Simulation summary

Within r2SCAN, ZrSiO<sub>4</sub> (Cmmm, No. 65) is found to have a lowest optical phonon at the zone centre (negative if imaginary) of 143.3 cm⁻¹.
Within PET-OMat-S (machine-learned potential), BiCuSeO (P4/nmm, No. 129) (under 7.5 GPa) is found to have a lowest optical phonon at the zone centre (negative if imaginary) of 64.73 cm⁻¹.
Within PBEsol, Li2TaSe2 (P-4m2) is found to have a lowest optical phonon at the zone centre (negative if imaginary) of 67.62 cm⁻¹.
marcasite-type OsAs<sub>2</sub> (+1.5% equibiaxial strain in (010), other strain components zero) was studied in LDA, where its lowest optical phonon at the zone centre (negative if imaginary) equals 126.3 cm⁻¹.
Within PBEsol, RbKS<sub>3</sub> (Cmc2<sub>1</sub>, No. 36) is found to have a lowest optical phonon at the zone centre (negative if imaginary) of 52.42 cm⁻¹, a mean electronic relative permittivity of 4.212 and a long-wavelength refractive index (mean over directions) of 2.052.
Within SevenNet-l3i5 (machine-learned potential), Sc<sub>2</sub>CaTiO<sub>6</sub> (R3, No. 146) is found to have a lowest optical phonon at the zone centre (negative if imaginary) of 153.2 cm⁻¹.
Within PET-OMAD-S (machine-learned potential), Ga<sub>6</sub>PN<sub>5</sub> (P31m, No. 157) is found to have a lowest optical phonon at the zone centre (negative if imaginary) of 122.2 cm⁻¹.
InGa3N4 (P-4m2) (+2.4% biaxial strain in the (001) plane) was studied in GFN1-xTB (tight binding), where its lowest optical phonon at the zone centre (negative if imaginary) equals 79.53 cm⁻¹.
A 2D sheet of IrO<sub>2</sub> was studied in r2SCAN, where its lowest optical phonon at the zone centre (negative if imaginary) equals 422.4 cm⁻¹.
antiperovskite Ca3SnO (Pm-3m) (-1.5% biaxial strain in the (001) plane) was studied in PBEsol, where its lowest optical phonon at the zone centre (negative if imaginary) equals 118.5 cm⁻¹.
Within PBEsol, Al2Cu (P-3m1) (+4.5% biaxial strain in the (11-20) plane) is found to have a lowest optical phonon at the zone centre (negative if imaginary) of 128.0 cm⁻¹.
K<sub>3</sub>NaCr<sub>2</sub>O<sub>8</sub> (P-3m1, No. 164) (-3% [0001] uniaxial strain, lateral dimensions fixed) was studied in PBE, where its lowest optical phonon at the zone centre (negative if imaginary) equals 28.49 cm⁻¹, its mean electronic relative permittivity equals 2.772, its long-wavelength refractive index (mean over directions) equals 1.665 and its birefringence (extraordinary less ordinary index) equals 0.018. Experimentally, unstrained K3NaCr2O8 (P-3m1) has a refractive index of 1.728 (at 589 nm, middle principal value).